First-principles data

r²SCAN predicts that CaOsO3 (Cmcm, no. 63) has a mass density of 8.14 g/cm^3, an energy above the convex hull of competing phases of 52 meV atom⁻¹ and an atomization energy per atom of 5.73 eV/atom.